Compound & Symmetry & Case & Functional & Mean electron mass [m_e] \\
\hline
monoclinic SnSiO4 & P2 & +1% uniaxial strain along [010] & PBEsol & 0.46 \\
trigonal Ca2BiCl & P3m1 & - & WC & 0.24 \\